S substituting for C (next to 2 Mo, 3 Ta and 1 W) in Ta2WMoC4 (C2) (1 in 12) was studied in DFT-PBEsol, where its substitution energy equals -1.22 eV.
Within DFT-r2SCAN, a Mo-on-Nb substitution in rock-salt niobium carbide (No. 225) (1/16 substitution) is found to have a lattice constant a of 4.473 Å, a mean distance from the doped site to its 6 nearest neighbours of 2.232 Å and a change in volume per atom of -0.519 %.
Within DFT-PBEsol, the (010) surface plane of ScVSiGe (No. 26) (15.2 Å slab) is found to have a work function of 4.31 eV.
Within rev-vdW-DF2, a Ga-on-Fe substitution in iron telluride (No. 67) (biaxial ε_∥ = -2.4% on (001), doping level 1/16) is found to have a density of states within about 0.4 eV of the Fermi level of 0.860 states/eV per atom, a spin polarisation near the Fermi level of -1.94 %, a net spin moment of the cell of 1.577 μB and a largest spin moment on one atom of 1.986 μB.
The (001) surface plane of HZO (No. 11) (21.4 Å slab) was studied in RPBE (remark: doubtful: the cells may differ in a second way, such as a distortion that only some of them made, so their differences needn't come from the stated change), where its electron affinity equals 1.74 eV.
A Bi-on-Hf substitution (site 2 of 2) in Hf4TiSe10 (No. 12) (25% Bi doping) was studied in PBE+D3(BJ), where its lattice constant a equals 32.87 Å, its lattice constant b equals 3.702 Å, its lattice constant c equals 5.971 Å, its mean distance from the doped site to its 6 nearest neighbours equals 2.892 Å and its change in volume per atom equals 3.228 %.
An O-on-N substitution (site 2 of 2) in delta3-molybdenum mononitride (1/16 substitution) was studied in BLYP (remark: doubtful: it includes the strain energy of another functional's geometry), where its substitution energy equals -1.26 eV.
The (010) surface of SnSiO4 (Cmmm) (12.9 Å film) was studied in WC, where its theoretical smallest direct gap equals 1.567 eV.
Within DFT-r2SCAN, Ti2PtNiSi2 (Pmn21) is found to have a density of states within about 0.4 eV of the Fermi level of 0.424 states/eV per atom.
Within PET-MAD-S 1.6 (machine-learned potential), a neutral Al vacancy (site 3 of 5) in WMoAl10 (No. 149) (36-atom supercell, referenced to the pure elements) is found to have a defect formation energy of 1.75 eV.
Within DFT-PBE, a (110) film of GaN (about 11 Å thick, with B for the outermost Ga) is found to have an ionization potential of 6.20 eV.
Within DFT (LDA), Mo2SSe3 (P-6m2) is found to have a theoretical widest gap near the Fermi level of 0.360 eV and a theoretical gap between filled and empty levels of 0.360 eV.